DFT results

compound & symmetry & system & method & result & observed \\
\hline
intermetallic CuAl4 & Immm, No. 71 & neutral vacancy on the aluminum sublattice (next to 8 Al and 4 Cu), 35-atom cell & r2SCAN meta-GGA & density of states within about 0.4 eV of the Fermi level 0.367 states/eV per atom & - \\
calcium indium nitride (Ca2InN) & Cmcm, No. 63 & (001) face, 7.5 Å film & GGA-PBE & density of states at the Fermi level 0.616 states/eV per atom & - \\
ordered MoS1.5Se0.5 & - & 2D form & GFN1-xTB (tight binding) & hole mass (harmonic mean over directions) 1.346 m_e & - \\
tetragonal YPO4 & - & - & GGA-PBE & mean electronic relative permittivity 3.288; long-wavelength refractive index (mean over directions) 1.813; birefringence (extraordinary less ordinary index) 0.118 & refractive index 1.72, size of the birefringence 0.096 (xenotime) \\